First-principles data

Within r2SCAN on r2SCAN+rVV10 geometries, a Cl atom (in Cl3Sn; bonded to Sn; accepting an H bond from O; one of 3 alike) of reacted SnCl4 (split into Cl3Sn (on Si) and Cl (on Si)) on Si(100)-(2×1):H,OH with one of each on every dimer and all OH along the same edge of the row (coverage = 0.85/nm2) (remark: the surface is metastable, as it has a lower form; other products may be lower) is found to have a Cl Bader charge (ground state) of -0.56 e, a Bader charge of Cl with the core hole (hole charge included) of 0.09 e, an increase in the adsorbate's Bader electron population with the core hole (an overestimate of the charge transfer) of 0.32 and an initial-state ΔBE(Cl 2p3/2) range across like atoms (max − min) of 0.11 eV.